PBEsol ΔSCF on r2SCAN+rVV10 geometries run on HfO2(-111) (monoclinic, clean surface), surface Hf atom (bonded to 6 O, and to I of the adsorbate; 1.4 Å below the adsorbate-free surface's top heavy atom; one of 4 alike) beside intact adsorbed HfI4, coverage 0.76 per nm² (remark: its lab check passed, but had no case like this; less sure for a transition metal in a compound) finished: Hf 4f7/2 core-level shift with respect to the substrate line = -0.17 eV
DD-PBE0 on HSE06 geometries run on cubic diamond (carbon), Fe on a lattice site, charge +1, spin 1/2, about D2d symmetry, nucleus: C with 4 C at 1.54 Å, 3.56 Å from the atom with the most spin, mean of 4 alike finished: isotropic ¹³C hyperfine coupling constant = 0.24 MHz, axial component b of the carbon-13 hyperfine tensor (A∥ = a + 2b) = 0.50 MHz, N↑ − N↓ in the atom's Voronoi cell = 0.000 electrons
rev-vdW-DF2//r2SCAN+rVV10 run on OH-terminated α-cristobalite SiO2(101) with 4.9 OH nm⁻² as single silanols, reaction In-O-H* + ZnEt2 → In-O-ZnEt* + C2H6 (next cycle's ligand exchange; following O-H* + InMe3 → O-InMe2* + CH4 and then O-InMe2* + H2O → O-InMe(OH)* + CH4 and then O-InMe(OH)* + H2O → O-In(OH)2* + CH4; the grafted In is bonded to one O and one OH of the surface), 1.63 nm² cell (remark: not checked against measurements; the starting surface has a lower form) finished: initial-state adsorption energy ΔE_ads (negative if energetically favourable) = -0.54 eV
RPBE run on alpha-germanium, defect pair of As on a lattice site and interstitial O, at the measured lattice, charge +1, C1 symmetry, local vibrational mode: the highest of 2, an asymmetric Ge-O-Ge stretch finished: ω_harm (64-site cell, 1 k-point) = 776 cm^-1
DFT-HSE06 run on Si on C's site near the interface of SiO2 on 4H-SiC(1-100), 5.6 Å into the 4H-SiC from interface 2, at a site bonded to 4 Si (remark: one site in one model; one charge is only metastable; this method missed its lab check) finished: ε(+2/+1) − E_VBM, 4H-SiC = -0.20 eV, energy of the 4H-SiC CBM above the +2/+1 transition level = 3.33 eV, Fermi level above the amorphous SiO2 VBM at which charge states +2 and +1 have equal formation energy = 2.29 eV, (+2/+1) charge transition level below the CBM of amorphous SiO2 = 5.18 eV
HSE06 ΔSCF on r2SCAN geometries run on Ga-Zn-O in the amorphous phase (Ga:Zn at. ratio 1:5), O atom (of a hydroxyl; neighbours Zn at 2.00 Å (which has 4 O), Zn at 2.01 Å (4 O), Zn at 2.04 Å (4 O); H at 0.975 Å; 0.98 Å from the defect) at interstitial H (charge -1; as a hydroxyl; nearest metals Zn at 2.2 Å, Zn at 2.4 Å, Zn at 2.4 Å, Zn at 2.4 Å and Zn at 2.8 Å) (remark: a learned potential made the glass; it may ionize in a larger cell; metals trap two of the electrons, and in HSE06 such forms are almost never as stable as charge +1; includes a lasting rearrangement of the glass; without the cell's charged background, about 0.2 eV higher per unit of positive charge) finished: O 1s core-level shift (CLS) from the mean O binding energy in the pristine film = 1.78 eV
PBEsol on HSE06 geometries run on w-aluminium nitride, defect pair of Zn replacing Al and interstitial H, charge -1, spin 1/2, about Cs symmetry, nucleus: Al with 4 N at 1.88 to 1.91 Å and 1 H at 1.96 Å, 1.96 Å from the atom with the most spin, mean of 2 alike (remark: this charge is never the stable one; the isotropic part lacks core polarization) finished: isotropic hyperfine parameter a for ²⁷Al = -3.75 MHz, ²⁷Al anisotropic hyperfine constant b (A∥ = a + 2b) = 1.75 MHz
DFT-r2SCAN run on amorphous In-Ga-Zn oxide (In:Ga:Zn = 2:1:2), 13 O atoms (those within 4 Å of the defect) at an O vacancy (charge +2; the missing O was bonded to 2 In and 1 Zn; nearest metals In at 1.7 Å, In at 2.4 Å, Zn at 2.8 Å, Ga at 3.1 Å and Zn at 3.5 Å) (remark: not checked against measurements; a learned potential made the glass; without the cell's charged background, about 0.2 eV higher per unit of positive charge) finished: average initial-state O 1s core-level binding energy shift relative to the same atoms in the defect-free structure = 0.29 eV